HSE06 on r2SCAN+rVV10 geometries gives wurtzite-type AlN with boron substituted on 8.33% of the cation sites ((0001)-oriented film at -2% epitaxial strain, biaxial, one Al44B4N48 special quasirandom structure, uniform switching through the hexagonal layered (h-BN-type) phase) a computed bandgap (at the transition state) of 5.17 eV.
DD-PBE0 on r2SCAN+rVV10 geometries predicts that r-TiO2 (rutile phase) (epitaxial (111) film with 50% of the strain needed to match RuO2, C2/m symmetry) (remark: not checked against measurements; its symmetry isn't settled) has a computed bandgap of 3.03 eV.
HSE06 on r2SCAN+rVV10 geometries gives perovskite-phase SrTiO3 with La occupying 1 of the Sr sites and Al occupying 1 of the Ti sites in 4 formula units (epitaxial (001) film at a biaxial strain of +1%, most stable of the arrangements tested, P1 structure) (remark: not checked against measurements; for one orientation of the dopants) a computed bandgap of 3.45 eV.
DD-PBE0 on r2SCAN+rVV10 geometries gives perovskite-phase SrTiO3 with Ta occupying 1 of the Ti sites and N occupying 1 of the O sites in 4 formula units (most stable configuration found, fully relaxed cell, P4 symmetry) (remark: not checked against measurements) a computed bandgap of 2.97 eV.